- bare α-Al2O3(0001), surface Al atom (bonded to 3 O, and to F of the adsorbate; 0.2 Å above the adsorbate-free surface's top heavy atom) beside reacted SiMe3F (split into C2H6FSi (on Al and O) and CH3 (on Al)), coverage 0.73 per nm²: PBEsol ΔSCF on r2SCAN+rVV10 geometries (remark: its lab check passed, but had no case like this; its calibration, in a metal, may not carry over; other products may be lower) Al 2p3/2 binding energy (referenced to the vacuum level of the adsorbate-free surface, calibrated to one measured line) 78.83 eV
- zinc-blende GaAs (space group F-43m), H migration by the interstitial mechanism, path: the lowest for long-range travel, charge +1: r2SCAN (remark: this method missed its lab check) migration volume (positive if pressure raises the barrier) -6.3 Å^3, lowest slope of migration energy vs. tensile biaxial strain in the (001) plane among hop orientations 20 meV/%, biaxial strain sensitivity of the activation energy for migration, (001) plane, tension positive, signed maximum over orientations 57 meV/%, smallest signed change in migration barrier per unit tensile strain over all orientations, uniaxial stress along [110] 7 meV/%, maximum strain derivative of the migration barrier over orientations, uniaxial stress along [110] (tensile strain positive) 49 meV/%
- Ru(0001) (clean surface), reaction [C4H7O2]* + Hf(NMe2)4 → NMe2* + [C4H7O2]Hf(NMe2)3* (Hf(NMe2)4 = tetrakis(dimethylamido)hafnium) at a full inhibitor layer of butanoic acid (bound by nPrCOOH → C4H7O2* + ½ H2; 6.3 per nm²), A = 1.57 nm², P = 10 Pa: transition-state theory on optB88-vdW//r2SCAN+rVV10 (remark: not checked against measurements; a surface atom is drawn up, over an unknown barrier; from a constrained structure, not a true saddle; its electronic state is in doubt; the final products' energy is unknown; with estimated vibrations) log10 of the site-normalised net rate (s⁻¹) at 150 °C, parallel reactions not considered -102.7, log10 of the site-normalised net rate (s⁻¹) at 250 °C, parallel reactions not considered -84.4, log10 of the site-normalised net rate (s⁻¹) at 350 °C, parallel reactions not considered -71.9
- a free-standing (101) film of 6 cation layers cut from polar orthorhombic (Pca21) HfO2, polar axis c, with 1 × (OH⁻ added on the positive face and H⁺ added on the negative face) per 36 Å² cell: one-shot HSE06 on r2SCAN+rVV10 orbitals and geometries (remark: not checked against measurements; sensitive to the arrangement of H) change in ionization potential relative to the bare film (from the bulk VBM, averaged over both surfaces) -0.42 eV
- the 180° domain wall on (11-20) in wurtzite AgI, the armchair inversion boundary, at +3% biaxial strain across the polar axis: r2SCAN+rVV10 (remark: not checked against measurements) areal energy density of the domain wall 19.4 mJ/m², ΔE‡ for a one-step displacement of the whole domain wall, per wall area 27.0 mJ/m², field needed to eliminate the energy barrier to moving the whole wall at 0 K 19 MV/cm, polarization difference across the domain wall 37.3 μC/cm2
- Cl-adsorbed cubic TaN(100) (θ = 15.6 Cl/nm², initially adsorbate-free surface), removal of one surface atom as TaCl5(g), A = 0.77 nm² per surface cell: RPBE//r2SCAN+rVV10 (remark: not checked against measurements; a rebuilt layer, which a real surface needn't reach; an upper bound; r2SCAN+rVV10's magnetism here may be an artefact; the slab may be too thin; the starting surface has a lower form) energy cost of removal at the easiest site found, with any ligands abstracted from the surface 3.15 eV
- HfZrO<sub>4</sub> (space group #7), Mn on the Hf site (Mn<sub>Hf</sub>), total magnetization (μB): 2 for q = +1, 3 for q = 0: HISS + one-dimensional multiphonon theory with HSE06 coupling (remark: the spin is unsure; may be a broken-symmetry spin state; the host also self-traps holes; from an extrapolated curve; such values missed their lab check badly, and real capture can be far faster) direct NMP hole capture cross section, 300 K, charge state 0 1.1e-14 cm²
- InGaZnO4 (R3m) with Lu on 25% of the Zn sites (3.1×10²¹ cm⁻³), crystal with Ga and Zn in separate layers, periodic array of neutral dopants, at the undoped r2SCAN lattice, no spin-orbit coupling: LAK on r2SCAN geometries (remark: the same calculation in HSE06 missed its lab check) Burstein–Moss shift ΔE<sub>BM</sub> (undoped host, rigid bands, same electron concentration) 1.960 eV, optical mass for the same number of electrons added to the frozen bands of the undoped host 0.646 m_0, unscreened intraband plasma energy ħω_p of the dopant-free host with the Fermi level rigidly shifted to the same electron density 2.56 eV